1. UCoGe (010) surface [Pnma, no. 62], film thickness 8.7 Å: rVV10 calculated VBM–CBM gap 0.00 eV [expt.: bulk UCoGe (Pnma): band gap 0 eV (a metal, no gap)]
2. AgInHfS3 (110) surface [Cmcm, no. 63], film thickness 3.5 Å: hybrid DFT (HSE06) calculated VBM–CBM gap 0.70 eV